First-principles data

formula & space group & case & functional & result \\
\hline
CrB-type YGe & Cmcm & (110) face, thickness t = 7.9 Å & GGA-PBEsol & density of states within about 0.2 eV of the Fermi level 0.830 states/eV per atom \\
PtCoFe2 & I-4m2 & (100) face, thickness t = 7.2 Å & BEEF-vdW & density of states within about 0.2 eV of the Fermi level 0.995 states/eV per atom; spin polarisation near the Fermi level -65.69 %; largest spin moment on one atom 2.972 μB \\